1. NbTaN₂ (Pmma, orthorhombic), 1/1 superlattice: DFT (PBEsol) bulk modulus K 353 GPa